First-principles data

RPBE//r²SCAN+rVV10 run on Co(0001) with 1.2 Cl per nm² on its terrace, etch step *CoCl + *Cl → CoCl2(g) (the Co is an adatom, and takes Cl from the terrace), 0.84 nm² cell (remark: not checked against measurements; a higher saddle may lie on the way; the open-shell product is less sure) finished: effective activation energy E_a,eff (largest uphill climb from any state to a later one, desorption included) = 2.14 eV
RPBE on rescaled rev-vdW-DF2 geometries run on outward diffusion of N at the Al/Sc-terminated Al3Sc(111) surface, the most weakly bound atom of an adsorbed layer of 4.6 N atoms/nm² (4 per cell), with the others left on the surface, from its most stable site up to 2.15 Å deep to that on the surface (remark: not checked against measurements) finished: ZPE-uncorrected overall barrier = 0.66 eV
rev-vdW-DF2 run on inward diffusion of H at the Si-terminated C54-TiSi2(111) surface, axes a < b < c, 1.5 H atoms/nm², from its most stable site up to 2.15 Å deep to that 2.15 to 4.3 Å deep (remark: not checked against measurements; the clean surface is partly reconstructed) finished: ZPE-uncorrected overall barrier = 0.52 eV, zero-point energy correction to the barrier = -0.06 eV, attempt frequency ν_0 (T = 300 °C) = 1.2e+13 s⁻¹
RPBE//r²SCAN+rVV10 run on amorphous Ta2O5 with 4.7 OH per nm², reaction O-H* + HfCp(NMe2)3 → O-Hf(C5H5)(NMe2)2* + HNMe2 (first ligand exchange), 1.27 nm² cell (remark: r2SCAN+rVV10 missed its lab check on barriers; no saddle was found; one patch of a glass that a learned potential made; the barrier from the intact adsorbed state is unknown) finished: maximum rise in energy from any state to a later one on the full reaction and desorption profile = 0.00 eV
BEEF-vdW on rescaled rev-vdW-DF2 geometries run on near-surface diffusion of O away from the bulk in Al/Rh-terminated RhAl(110), 5.3 oxygen adatoms per square nanometer (4 per cell), all left on the surface but the most weakly bound, which reaches its best buried site no deeper than 2.15 Å from its best site 2.15 to 4.3 Å down (remark: not checked against measurements) finished: ZPE-uncorrected overall barrier = 0.18 eV
BEEF-vdW on rescaled rev-vdW-DF2 geometries run on inward migration of atomic hydrogen at the (111) surface of iridium, initial state: most stable subsurface site down to 2.15 Å, final state: most stable site 2.15–4.3 Å deep, moving atom: the most weakly adsorbed of 9 H per cell (15.5 nm⁻²), others remain adsorbed (remark: not checked against measurements) finished: ZPE-uncorrected overall barrier = 0.52 eV
rev-vdW-DF2//r²SCAN+rVV10 run on OH-terminated α-cristobalite SiO2(101) (4.9 single silanols/nm²), etch step (*NH)2(*O)SiF + HF(g) + HF(g) → (*NH)(*O)SiF2···*NH2 + HF(g) (HF adding across the Si-N back bond, with a second HF as the proton's relay; NH in place of two of the site's O neighbours), A = 1.63 nm² per surface cell (remark: r2SCAN+rVV10 missed its lab check on barriers; a better way to the gas may need less; a higher saddle may lie on the way; the saddle covers only a later part of the step) finished: effective activation energy E_a,eff (largest uphill climb from any state to a later one, desorption included) = 0.72 eV
r²SCAN+rVV10 on rescaled rev-vdW-DF2 geometries run on inward migration of atomic fluorine at the (111) surface of rhodium, 1.8 F atoms/nm², from its most stable site on the surface to that 2.15 to 4.3 Å deep (remark: not checked against measurements; the slab may have a lower magnetic state; the saddle leads to a state with a displaced host atom) finished: ZPE-uncorrected overall barrier = 6.99 eV